First-principles data

monoclinic HfO2 (space group P21/c), Ag on Hf's site, net spin 0 μB at charge +1 and 1 μB at charge 0 by DD-r2SCAN (remark: one charge is never the lowest (negative U); such values missed their lab check) => relaxation energy in charge state 0, from the equilibrium geometry of charge state +1 1.69 eV
beta-Si$_{3}$N$_{4}$ (space group P6$_{3}$/m), point defect Ir$_{i}$, spin magnetic moments of 1 and 0 μB in charge states -2 and -3, respectively, metastable in charge state -2 by HISS (remark: one charge is never the lowest (negative U); such values missed their lab check) => relaxation energy in charge state -2, from the equilibrium geometry of charge state -3 1.14 eV, Huang–Rhys factor for lattice relaxation after the charge-state change -3 → -2, evaluated in charge state -2 37, 1D effective phonon energy ħΩ, charge -2, -2/-3 CCD 27 meV, relaxation energy in charge state -3, from the equilibrium geometry of charge state -2 1.38 eV, Huang–Rhys factor for lattice relaxation after the charge-state change -2 → -3, evaluated in charge state -3 41, 1D effective phonon energy ħΩ, charge -3, -2/-3 CCD 30 meV
InGaZnO$_{4}$ (space group P2/m), point defect P$_{O}$, with an ordered cation distribution, O site with local environment 2 Ga + 2 Zn, mean neighbour distance 2.03 Å, net spin moment 0 μB when the charge is +1 and 1 μB when it is 0, in a metastable geometry when it is +1 by DFT-r2SCAN (remark: one charge is never the lowest (negative U); from an extrapolated curve; such values missed their lab check) => relaxation energy in charge state 0, from the equilibrium geometry of charge state +1 2.30 eV
α-quartz SiO$_{2}$, H$_{i}$-H$_{i}$, spin magnetic moments of 1 and 0 μB in charge states -1 and -2, respectively by DD-r2SCAN (remark: one charge is never the lowest (negative U); the pair isn't bound at some charges; such values missed their lab check) => relaxation energy in charge state -1, from the equilibrium geometry of charge state -2 2.79 eV, relaxation energy in charge state -2, from the equilibrium geometry of charge state -1 2.67 eV
4H-SiC (space group P6$_{3}$mc), V$_{Si}$-P$_{C}$, hexagonal Si site plus cubic (k) C site, M(q = 0) = 1 μ_B, M(q = -1) = 0 μ_B by DFT-r2SCAN (remark: the same atoms are lower as another defect; the spin is unsure; it has rearranged away from the named sites; such values missed their lab check) => relaxation energy in charge state 0, from the equilibrium geometry of charge state -1 1.66 eV
diamond cubic Si (space group Fd-3m), interstitial H, net spin 0 μB at charge +1 and 1 μB at charge 0 by HISS (remark: one charge is never the lowest (negative U); such values missed their lab check) => relaxation energy in charge state +1, from the equilibrium geometry of charge state 0 0.06 eV, Huang–Rhys factor for lattice relaxation after the charge-state change 0 → +1, evaluated in charge state +1 1.6, 1D effective phonon energy ħΩ, charge +1, +1/0 CCD 36 meV, relaxation energy in charge state 0, from the equilibrium geometry of charge state +1 0.05 eV, Huang–Rhys factor for lattice relaxation after the charge-state change +1 → 0, evaluated in charge state 0 1.5, 1D effective phonon energy ħΩ, charge 0, +1/0 CCD 35 meV
GaN, point defect Os$_{Ga}$, spin magnetic moments of 2 and 1 μB in charge states +3 and +2, respectively by DFT-r2SCAN (remark: such values missed their lab check) => relaxation energy in charge state +3, from the equilibrium geometry of charge state +2 0.48 eV, Huang–Rhys factor for lattice relaxation after the charge-state change +2 → +3, evaluated in charge state +3 12, 1D effective phonon energy ħΩ, charge +3, +3/+2 CCD 32 meV, relaxation energy in charge state +2, from the equilibrium geometry of charge state +3 0.47 eV, Huang–Rhys factor for lattice relaxation after the charge-state change +3 → +2, evaluated in charge state +2 12, 1D effective phonon energy ħΩ, charge +2, +3/+2 CCD 32 meV
monoclinic ZrO$_{2}$, point defect V$_{O}$, on O bonded to 4 Zr at 2.21 Å on average, magnetization 0 μB per cell at charge 0 and 1 μB per cell at charge -1 by HISS (remark: such values missed their lab check) => relaxation energy in charge state 0, from the equilibrium geometry of charge state -1 0.78 eV, Huang–Rhys factor for lattice relaxation after the charge-state change -1 → 0, evaluated in charge state 0 16, 1D effective phonon energy ħΩ, charge 0, 0/-1 CCD 39 meV, 1D effective phonon energy ħΩ, charge -1, 0/-1 CCD 38 meV